Calculations on InB7N8 [Cmm2] (at 4 GPa) with rev-vdW-DF2 yield a longest B–neighbour distance in the first coordination sphere of 1.537 Å and a volume strain ε$_V$ of -7.972 %.

With DFT (PBE), we obtain for Cd$_3$SeTe$_2$ [P3m1, #156] (remark: doubtful: the gap is so narrow that the bands may be inverted) a directional harmonic mean hole mass ⟨1/m$_h$*⟩⁻¹ of 0.104 m0.

Calculations on MgNaAs [P4/nmm, #129] (+1.2% isotropic strain within the (001) plane) with PBE+D3(BJ) (remark: without LO-TO splitting) yield a highest-frequency Γ mode without LO–TO splitting of 328 cm⁻¹.

With SevenNet-l3i5 (machine-learned potential), we obtain for Sc2YAlO6 [P-6m2] a softest optical mode frequency at q = 0 (negative if unstable) of -133.9 cm⁻¹.

Calculations on trigonal K9TiFe2F18 [P-3m1, No. 164] with r2SCAN meta-GGA yield a largest local magnetic moment (spin contribution) of 4.030 μ_B.

Calculations on ordered Mg$_{0.5}$Zn$_{0.5}$Te [P3m1, #156] with DFT (PBEsol) yield a cell volume per atom of 30.6 Å^3/atom.

Calculations on Au$_3$Co$_3$Fe$_2$ [P4mm, #99] with r2SCAN meta-GGA yield a density of states N(E) averaged over approximately E$_F$ ± 0.2 eV of 0.607 states/eV per atom, a DOS spin polarization near E$_F$ of -62.39 % and a largest local magnetic moment (spin contribution) of 3.243 μ_B.

With r2SCAN meta-GGA, we obtain for ordered W$_{0.75}$Mo$_{0.25}$Ge$_{0.25}$Si$_{1.75}$ [Cm, #8] (+3.6% isotropic strain within the (001) plane) a cell volume per atom of 14.4 Å^3/atom.